First-principles data

At the r2SCAN+D3(BJ)-ATM level, a neutral Cu interstitial in Os3Sn15O14 [Cm] (32-atom cell, from the pure elements) (remark: doubtful: it includes the strain energy of another functional's geometry) shows a formation energy E_f of 2.57 eV.
At the PBEsol level, a sheet of Hf2V2S3Se5 shows a total magnetic moment per atom of 0.16 μB/atom.